Calculated properties

[r²SCAN] Rb4BeP2, (11-20) film, about 9 Å thick (on the ordered crystal's own axes), with Cd for the outermost Be: CBM depth below vacuum = 2.1 eV
[HSE06] monoclinic ordered HgS0.6Se0.4 (C2), (100) slab, film thickness 9.5 Å: CBM depth below vacuum = 4.4 eV